Simulation summary

Ge3Si8Sn9 in No. 5, +2% uniaxial strain along [001] / r2SCAN / mean atomic volume 27.0 Å³/atom